Simulation summary

MnB in Cmcm, (001) surface, 8.8 Å film
functional: PET-OMat-S (machine-learned potential)
surface formation energy: 3.14 J/m^2